With r2SCAN meta-GGA, we obtain for monoclinic MoIrPd in P2/m, monoclinic an energy above the convex hull of competing phases of 35 meV atom⁻¹, a cohesive energy of 5.83 eV atom⁻¹ and a density of states at the Fermi level of 0.79 per eV per atom.
Calculations on Ra2Pt2SiP in P21 with r2SCAN meta-GGA yield a ρ_calc of 9.88 g/cm3, an energy above the convex hull of competing phases of 3 meV atom⁻¹, a cohesive energy of 4.76 eV atom⁻¹ and a density of states at the Fermi level of 0.26 per eV per atom.